When an As_O center (next to 2 Zr) in K2NiF4-type Ba2ZrO4 (1 of 20 replaced) is calculated with HSE06, the c-axis length is 13.39 Å, the mean dopant-site bond length (CN = 2) is 2.593 Å and the change in average atomic volume is 6.017 %.

We ran r2SCAN on Cl substituting for F in LiOsF6 (space group R-3) (16.7% Cl) and found that its c-axis length is 14.02 Å, its mean dopant-site bond length (CN = 2) is 2.569 Å and its change in average atomic volume is 27.70 %.

When a Ge_Te center in chalcopyrite AgGaTe2 (1 of 16 replaced) is calculated with HSE06, the c-axis length is 12.03 Å, the mean dopant-site bond length (CN = 4) is 2.517 Å and the change in average atomic volume is -1.892 %.

We ran r2SCAN on an As_Se center (site 1 of 2) in ScInSe2 (space group R3m, no. 160) (1 of 26 replaced) (remark: doubtful: the cells may differ in a second way, such as a distortion that only some of them made, so their differences needn't come from the stated change) and found that its c-axis length is 23.60 Å and its change in average atomic volume is 1.161 %.

We ran HSE06 on Te substituting for Nb in tetragonal YNbO4 (space group I41/a) (25% Te) (remark: doubtful: a reported test of magnetic order or of stability may not show what is said of it) and found that its c-axis length is 11.00 Å, its mean dopant-site bond length (CN = 4) is 1.939 Å and its change in average atomic volume is 0.689 %.

We ran r2SCAN on a Bi_Cd center in Yb2CdS4 (space group I4_1/amd, no. 141) (1 of 4 replaced) (remark: doubtful) and found that its c-axis length is 11.19 Å and its mean dopant-site bond length (CN = 4) is 2.636 Å.

When Sn2TiTe5Se (space group Cm, no. 8) is calculated with rev-vdW-DF2 (remark: doubtful), the c-axis length is 5.819 Å.

We ran r2SCAN on Co substituting for Ni (4-fold site) in Sr2RhNi3Sb4 (space group C222) (1 in 9) and found that its c-axis length is 10.24 Å, its mean dopant-site bond length (CN = 4) is 2.634 Å and its change in average atomic volume is 0.117 %.

When Mn substituting for Co in IrCo2Ni (space group P4/mmm) (12.5% Mn) is calculated with r2SCAN, the c-axis length is 3.675 Å, the mean dopant-site bond length (CN = 12) is 2.598 Å and the change in average atomic volume is 1.179 %.

We ran r2SCAN on a C_N center (site 3 of 3) in SrCaTi2N4 (space group P4mm, no. 99) (1 of 16 replaced) and found that its c-axis length is 7.629 Å, its mean dopant-site bond length (CN = 4) is 2.059 Å and its change in average atomic volume is 0.514 %.

When an Al_In center in CuInCl4 (space group I-4, no. 82) (Al doping level: 20%) is calculated with r2SCAN, the c-axis length is 10.66 Å and the mean dopant-site bond length (CN = 4) is 2.155 Å.

When CdIn4Sb4Se (space group Cm, no. 8) is calculated with PBEsol, the c-axis length is 18.65 Å, the calculated density is 5.638 g cm⁻³, the mean nearest-neighbor separation is 2.761 Å and the mean nearest-neighbour (NN) distance of cadmium for a coordination number of 4 is 2.767 Å.

We ran r2SCAN on a Hf_Ca center in scheelite-type CaWO4 (Hf doping level: 25%) (remark: doubtful: the run may have ended in a false, metastable or unconverged electronic or spin state) and found that its c-axis length is 10.95 Å and its change in average atomic volume is -7.628 %.

We ran r2SCAN on Mg substituting for Na in KNa2Cu3P2 (space group R-3m) (1 in 8) (remark: doubtful) and found that its c-axis length is 19.52 Å.

When a Ni_Al center in YPd5Al2 (space group Fmmm, no. 69) (1 of 8 replaced) is calculated with r2SCAN, the c-axis length is 14.94 Å, the mean dopant-site bond length (CN = 12) is 2.671 Å and the change in average atomic volume is -0.607 %.

When a Sb_W center (site 2 of 4) in WSiC2 (space group R3m, no. 160) (Sb doping level: 25%) is calculated with r2SCAN (remark: doubtful), the c-axis length is 66.23 Å.

When a Ni_Cu center (site 2 of 3) in AgCu (space group R-3m, no. 166) (Ni doping level: 20%) is calculated with r2SCAN (remark: doubtful: two programs disagree under PBEsol), the c-axis length is 65.66 Å.

When a Nb_Ti center in Ti4O5 (space group I4/m, no. 87) (1 of 16 replaced) is calculated with r2SCAN, the c-axis length is 4.108 Å, the mean dopant-site bond length (CN = 6) is 2.148 Å and the change in average atomic volume is 1.157 %.

When Pb7SSe4Te2 (space group Fmm2, no. 42) is calculated with r2SCAN, the c-axis length is 44.13 Å.

When Fe substituting for Cr (site 2 of 2) in MgCr4S8 (space group R-3m) (1 in 8) is calculated with r2SCAN (remark: doubtful), the c-axis length is 16.94 Å, the mean dopant-site bond length (CN = 6) is 2.333 Å and the change in average atomic volume is -0.083 %.

We ran r2SCAN on Sb substituting for Zn in NaZnAsO4 (space group I-4) (1 in 5) and found that its c-axis length is 8.414 Å, its mean dopant-site bond length (CN = 4) is 2.127 Å and its change in average atomic volume is 3.462 %.

We ran r2SCAN on a Pb_Sn center (6-fold site) in SrRuSn3 (space group I4mm, no. 107) (1 of 15 replaced) and found that its c-axis length is 11.11 Å, its mean dopant-site bond length (CN = 2) is 2.706 Å and its change in average atomic volume is 0.687 %.

We ran r2SCAN+rVV10 on Mg substituting for Se in trigonal Se (space group P3121) (3.7% Mg) and found that its c-axis length is 5.029 Å, its mean dopant-site bond length (CN = 2) is 2.595 Å and its change in average atomic volume is -1.650 %.

When TlLaIn2Cl6 (space group R3, no. 146) is calculated with PBEsol (remark: doubtful), the c-axis length is 19.00 Å.

When a P_O center in Ca3Cu2O4Cl2 (space group I4/mmm, no. 139) (P doping level: 25%) is calculated with r2SCAN, the c-axis length is 24.91 Å, the mean dopant-site bond length (CN = 2) is 2.224 Å and the change in average atomic volume is 16.54 %.

We ran r2SCAN on a Sn_Ti center (14-fold site) in Ti6In2N (space group P4/mmm, no. 123) (Sn doping level: 16.7%) and found that its c-axis length is 8.297 Å, its mean dopant-site bond length (CN = 2) is 2.289 Å and its change in average atomic volume is 7.859 %.

When RbNa2ReO4 (space group I-4, no. 82) is calculated with PBEsol (remark: doubtful), the c-axis length is 8.070 Å.

When Ge4SSe3 (space group Pm) is calculated with r2SCAN+rVV10, the c-axis length is 10.87 Å and the lattice parameter β (conventional cell) is 90.32 deg.

We ran r2SCAN on Ba2Pt4Ga3Sb (space group C222, no. 21) and found that its c-axis length is 10.23 Å.

When Hf substituting for Mg in chalcopyrite MgSiP2 (space group I-42d) (1 in 10) is calculated with r2SCAN (remark: doubtful: two programs disagree under PBEsol), the c-axis length is 10.24 Å.

We ran r2SCAN on Pd substituting for Co (site 3 of 3) in Mn3Co4Pt (space group P-4m2) (1 in 16) (remark: doubtful: the cells may be in different spin or electronic states, so their differences needn't come from the stated change) and found that its c-axis length is 7.569 Å and its change in average atomic volume is 1.628 %.

When Sr2Pt4Ga3As (space group C222, no. 21) is calculated with r2SCAN, the c-axis length is 9.963 Å.